Ag2SnTe3 (010) in Imm2, No. 44, AgTe termination above SnTe; r²SCAN+rVV10; vacuum work function: 4.82 eV
spinel Co3S4 (100), 2 S termination above 2 Co; DFT (r2SCAN); vacuum work function: 5.57 eV
Fe2P-type Pd2Ge (11-21), Ge termination above Pd; DFT (r2SCAN); vacuum work function: 4.77 eV
Ba4Al5 in P63/mmc, (10-10) surface, ending in Al over half a plane of Ba and Ba2Al2; DFT (r2SCAN); vacuum work function: 2.16 eV
Sr2Au4Ge3Si in P-4m2, (001) surface, ending in Ge over 2 Au; DFT (r2SCAN); vacuum work function: 4.48 eV
sigma-phase Ta2Al (001), a half layer of Ta termination above Ta6Al5; DFT (r2SCAN); vacuum work function: 4.06 eV
Y3Zr3CuTe2 (0001) in P-62m, No. 189, Zr3Te2 termination above Y3Cu; DFT (r2SCAN); vacuum work function: 3.61 eV
YFeRh4Ga2 (001) in P4/mmm, No. 123, YGa termination above 2 Rh; DFT (r2SCAN); vacuum work function: 3.18 eV
Ti3Bi (110) in Pm-3n, No. 223, Bi termination above Ti; DFT (r2SCAN); vacuum work function: 4.29 eV
La2YB10O19 (110) in C2, No. 5, O termination above LaYBO2; DFT (r2SCAN); vacuum work function: 2.23 eV
CaAuIn (100) in Pnma, No. 62, Ca termination above Ca; DFT (r2SCAN); vacuum work function: 2.53 eV
Cr3Ir (111) in Pm-3n, No. 223, 3 Cr termination above Ir; DFT (r2SCAN); vacuum work function: 4.00 eV
MnFe3Si4 (11-20) in R3, No. 146, a half layer of Si termination above Si and MnSi; DFT (r2SCAN); vacuum work function: 4.81 eV
C (0001) in R-3m, No. 166, C termination above C; r²SCAN+rVV10; vacuum work function: 4.32 eV [measured: C (graphite): work function = 4.47 eV ((0001) face, highly oriented pyrolytic graphite, tape-cleaved reference, UPS)]
Ta9VO25 in I-4, (120) surface, ending in O over O, O and O; DFT (r2SCAN); vacuum work function: 6.35 eV
Hf2NbC3 in P-3m1, (10-11) surface, ending in C over Nb; DFT (r2SCAN); vacuum work function: 4.75 eV
DyPt2Ge2 (001) in P4/nmm, No. 129, Ge termination above 2 Pt; DFT (r2SCAN); vacuum work function: 4.45 eV
Ba5Mg18Si13 (10-10) in P-62m, No. 189, Mg termination above MgSi; DFT (r2SCAN); vacuum work function: 3.28 eV
Ti3N in R-3c, (0001) surface, ending in N over 3 Ti; DFT (r2SCAN); vacuum work function: 4.47 eV
Cu2HgSnTe2S2 (001) in C2, No. 5, a half layer of Te termination above Cu; r²SCAN+rVV10; vacuum work function: 5.45 eV
SrAgGa6 (101) in P4/mmm, No. 123, Sr termination above Ga; DFT (r2SCAN); vacuum work function: 2.82 eV
Ba3YMnS6 (01-12) in R-3c, No. 167, a half layer of S termination above Ba; r²SCAN+rVV10; vacuum work function: 3.99 eV
HfNbGaC (0001) in P-3m1, No. 164, Hf termination above C; DFT (r2SCAN); vacuum work function: 4.62 eV
La9Al3O2 in P-3m1, (10-10) surface, ending in half a plane of LaAl over 2 La; DFT (r2SCAN); vacuum work function: 2.85 eV
Cu2ZnGaTe4 (101) in I-42m, No. 121, Zn termination above Te; r²SCAN+rVV10; vacuum work function: 4.46 eV
SrNb4O6 (100) in P4/mmm, No. 123, Nb3O3 termination above SrNbO3; DFT (r2SCAN); vacuum work function: 2.92 eV
LaScPt2Si2 (10-10) in P-3m1, No. 164, a half layer of LaSc termination above PtSi; DFT (r2SCAN); vacuum work function: 2.89 eV
γ2-Mn5Al8 in R3m, (02-21) surface, ending in Al (out of 3 Al) over 2 Mn; DFT (r2SCAN); vacuum work function: 4.30 eV
Mg2Rh3Zn (110) in Cmmm, No. 65, Mg termination above Rh and Zn; DFT (r2SCAN); vacuum work function: 3.69 eV
HfVGe (001) in I4/mmm, No. 139, Hf termination above Ge; DFT (r2SCAN); vacuum work function: 3.14 eV
YbPd2Si2 (001) in I4/mmm, No. 139, Yb termination above Si; DFT (r2SCAN); vacuum work function: 2.69 eV
Mn2TaS6 (20-3) in C2/m, No. 12, S (out of MnS2) termination above S (out of TaS2), S, Mn, S, Mn and TaS2; r²SCAN+rVV10; vacuum work function: 5.84 eV